Formula  Symmetry  Case  Method  VBM depth below vacuum [eV]
As3Ga3InP  R3m, no. 160  (11-20) slab, thickness t = 4.0 Å  r2SCAN meta-GGA  5.53
Na2PdH6  Fm-3m  (111) surface, 4.2 Å film  HSE06 hybrid DFT  6.33